Calculated properties

| Crystal | Symmetry | Method | Result |
|---|---|---|---|
| Y8Ge3PS4 | R-3m | TM | average DOS within approximately ±0.4 eV of the Fermi level 0.222 states/eV per atom |
| CaCuO<sub>2</sub> | No. 65 | PBEsol | average DOS within approximately ±0.2 eV of the Fermi level 0.218 states/eV per atom |
| Mn<sub>3</sub>Ga<sub>2</sub>Al | No. 65 | PBEsol | average DOS within approximately ±0.2 eV of the Fermi level 0.500 states/eV per atom; spin polarisation in the vicinity of the Fermi level -31.55 %; largest single-site spin moment (m<sub>max</sub>) 2.436 μB |
| AlIn<sub>4</sub>As<sub>2</sub>Sb<sub>3</sub> | No. 8 | CAM-B3LYP | calculated E<sub>gap</sub> 2.85 eV |